* roquesite (copper indium disulfide): r²SCAN energy released on O2 uptake 3.85 eV per molecule, relative mass taken up as O2 in the first step 14.8 %
* ScAl(BO3)2 (space group R-3): r²SCAN crystallographic density D_x 3.53 g/cm^3, decomposition energy (negative if stable) 2 meV per atom, E_coh per atom 6.82 eV per atom
* VO (space group P-6m2): r2SCAN+U crystallographic density D_x 5.66 g/cm^3, decomposition energy (negative if stable) 363 meV per atom [observed: VO (rock-salt, Fm-3m): density 5.758 g/cm³ (287 K)]
* BaCuTh2S5 (space group I4/mcm): r²SCAN atomic volume 23.0 Å3/atom
* CoThI6 (space group P-1): r2SCAN+U+rVV10 net magnetization 0.00 Bohr magnetons per atom
* (131)-oriented ScMgIn surface (space group Cmmm): r²SCAN vacuum work function 3.98 eV
* Co2Mn3O8 (space group Pmn2_1): r2SCAN+U net magnetization 0.23 Bohr magnetons per atom
* NaLiTcO4 (space group Imma): r²SCAN site magnetic moment (max.) 0.48 μ_B, spontaneous magnetization 0.14 T, energy of the lowest non-ferromagnetic order relative to the ferromagnetic state 14 meV per magnetic atom
* TaOI2 (space group C2/m): PBE crystallographic density D_x 5.94 g/cm^3, decomposition energy (negative if stable) -14 meV per atom, E_coh per atom 4.79 eV per atom
* LaNiIr4 (space group Ima2): r²SCAN bulk modulus B 223 GPa
* Mn3GeO6 (space group R3): r2SCAN+U net magnetization 0.30 Bohr magnetons per atom
* CsYCd2Se4 (space group P3m1): r²SCAN atomic volume 30.8 Å3/atom